Crystal	Case	Functional	Remark	Thermodynamically stable charge state with Fermi level at the valence band edge of β-Ga<sub>2</sub>O<sub>3</sub> [e]	Favoured charge state q at E<sub>F</sub> = E<sub>CBM</sub> of β-Ga<sub>2</sub>O<sub>3</sub> [e]
O_i near the amorphous-Al<sub>2</sub>O<sub>3</sub>/β-Ga<sub>2</sub>O<sub>3</sub>(-201) heterointerface	located 3.3 Å inside the amorphous Al<sub>2</sub>O<sub>3</sub> layer from interface 1, coordinated by 3 Al at charge +2 and by 3 Al + 1 Ga at charge -2	TASK	one site in one model; shallow levels aren't counted; probably a metastable form; the defect moves or rebonds away from this site; its depth differs with its charge	1	-2
single O vacancy in the near-interface region of an amorphous SiO<sub>2</sub>/(-201)-oriented β-Ga<sub>2</sub>O<sub>3</sub> structure	0.4 Å from interface 2 in a-SiO<sub>2</sub>, coordinated by 2 Ga and 1 Si	r²SCAN	one site in one model; shallow levels aren't counted	2	0.00